r2SCAN+rVV10 gives Ba₃Bi₂F (Cmcm) an imaginary part of the interband dielectric function at 0.5 eV of 4.9, an imaginary part of the interband dielectric function at 0.75 eV of 3.8, an imaginary part of the interband dielectric function at 1 eV of 4.6, an imaginary part of the interband dielectric function at 1.25 eV of 2.9, an imaginary part of the interband dielectric function at 1.5 eV of 2.5 and an imaginary part of the interband dielectric function at 2 eV of 4.7.
r2SCAN meta-GGA predicts that YNi₃Cu₉ (C2/m) has an imaginary part of the interband dielectric function at 0.5 eV of 104, an imaginary part of the interband dielectric function at 0.75 eV of 61, an imaginary part of the interband dielectric function at 1 eV of 37, an imaginary part of the interband dielectric function at 1.25 eV of 28, an imaginary part of the interband dielectric function at 1.5 eV of 25 and an imaginary part of the interband dielectric function at 2 eV of 19.